InCu4Mg (F-43m, cubic) by isotropic Eliashberg theory in r²SCAN → superconducting temperature by isotropic Eliashberg theory 0.1 K
Ti5HfN5 (C2/m, monoclinic) by isotropic Eliashberg theory in r²SCAN → superconducting temperature by isotropic Eliashberg theory 2.8 K
AlTcNb (P4/nmm, tetragonal) by isotropic Eliashberg theory in r²SCAN → superconducting temperature by isotropic Eliashberg theory 0.0 K
HfSc (Pmma, orthorhombic), spin-orbit: if heavy by Eliashberg theory (on r²SCAN's linear response, with PBEsol's spin-orbit correction) → superconducting temperature by isotropic Eliashberg theory 1.0 K, superconducting temperature by anisotropic Eliashberg theory in r2SCAN, with any correction for spin-orbit coupling 1.1 K, electron-phonon coupling λ 0.49, logarithmic mean energy of the phonons that couple in r2SCAN, with any correction for spin-orbit coupling 14.1 meV, Sommerfeld coefficient γ in r2SCAN, with any correction for spin-orbit coupling 8.21 mJ/(mol K²), London penetration depth without defects in r2SCAN, with any correction for spin-orbit coupling 86 nm
Ag3Pt (Pm-3m, cubic) by isotropic Eliashberg theory in r²SCAN → superconducting temperature by isotropic Eliashberg theory 0.0 K
Cu3Pd2Tb (P6/mmm, hexagonal) by isotropic Eliashberg theory in r²SCAN → superconducting temperature by isotropic Eliashberg theory 0.0 K
AlZr3N (Cmcm, orthorhombic) by isotropic Eliashberg theory in r²SCAN → superconducting temperature by isotropic Eliashberg theory 0.2 K
Ti2Hf2C3 (R-3m, rhombohedral) by isotropic Eliashberg theory in PBEsol → superconducting temperature by isotropic Eliashberg theory 0.0 K
Ag2Pd6P (Fm-3m, cubic) by isotropic Eliashberg theory in r²SCAN → superconducting temperature by isotropic Eliashberg theory 0.0 K
La3In4Ge (I4/mcm) by isotropic Eliashberg theory in r²SCAN → superconducting temperature by isotropic Eliashberg theory 2.7 K
Nb4SiC3 MAX phase by isotropic Eliashberg theory in PBEsol → superconducting temperature by isotropic Eliashberg theory 7.0 K
InMg8 (C2/m, monoclinic), spin-orbit: if heavy by isotropic Eliashberg theory in r²SCAN → superconducting temperature by isotropic Eliashberg theory 0.0 K
Sc3Si5 (P-62m, hexagonal) by isotropic Eliashberg theory in r²SCAN → superconducting temperature by isotropic Eliashberg theory 2.0 K
Cd4CuSe5 (I-4, tetragonal) by isotropic Eliashberg theory in r²SCAN → superconducting temperature by isotropic Eliashberg theory 0.0 K
CuLaGe2 (Cmcm, orthorhombic) by isotropic Eliashberg theory in r²SCAN → superconducting temperature by isotropic Eliashberg theory 0.2 K
PtNi2Y6 (Immm, orthorhombic) by isotropic Eliashberg theory in r²SCAN → superconducting temperature by isotropic Eliashberg theory 0.6 K
ZrTaN (P4/nmm) by isotropic Eliashberg theory in r²SCAN → superconducting temperature by isotropic Eliashberg theory 1.9 K
Ti3ON (R3c, rhombohedral) by isotropic Eliashberg theory in r²SCAN → superconducting temperature by isotropic Eliashberg theory 7.9 K
Al5Sr2Li5 (P-6m2, hexagonal), spin-orbit: if heavy by isotropic Eliashberg theory in r²SCAN → superconducting temperature by isotropic Eliashberg theory 0.0 K
TiZr2N3 (Immm, orthorhombic) by isotropic Eliashberg theory in PBEsol → superconducting temperature by isotropic Eliashberg theory 11.2 K
RuCaGe (P4/nmm, tetragonal) by isotropic Eliashberg theory in r²SCAN → superconducting temperature by isotropic Eliashberg theory 0.0 K
SnPtPr (P-62m, hexagonal) by isotropic Eliashberg theory in r²SCAN → superconducting temperature by isotropic Eliashberg theory 0.0 K
InSc2Se (P63/mmc, hexagonal) by isotropic Eliashberg theory in r²SCAN → superconducting temperature by isotropic Eliashberg theory 1.2 K
PdRhLaGe2 (P4/nmm, tetragonal) by isotropic Eliashberg theory in PBEsol → superconducting temperature by isotropic Eliashberg theory 3.3 K
TaVC2 (R-3m) by isotropic Eliashberg theory in PBEsol → superconducting temperature by isotropic Eliashberg theory 7.8 K
Nb2Se (P4/nmm, tetragonal) by isotropic Eliashberg theory in r²SCAN → superconducting temperature by isotropic Eliashberg theory 6.6 K
In7Y (Fm-3m, cubic) by isotropic Eliashberg theory in r²SCAN → superconducting temperature by isotropic Eliashberg theory 3.1 K
Ga3CuLi4 (R3m, rhombohedral), spin-orbit: if heavy by isotropic Eliashberg theory in r²SCAN → superconducting temperature by isotropic Eliashberg theory 0.2 K
YSc4O (Cmcm) by isotropic Eliashberg theory in r²SCAN → superconducting temperature by isotropic Eliashberg theory 0.6 K
Sc5Ge3 (P63/mcm) by isotropic Eliashberg theory in r²SCAN → superconducting temperature by isotropic Eliashberg theory 0.0 K
GaNiSc2Ge5 (Amm2, orthorhombic) by isotropic Eliashberg theory in r²SCAN → superconducting temperature by isotropic Eliashberg theory 1.0 K
TiVN (P4/nmm) by isotropic Eliashberg theory in PBEsol → superconducting temperature by isotropic Eliashberg theory 0.0 K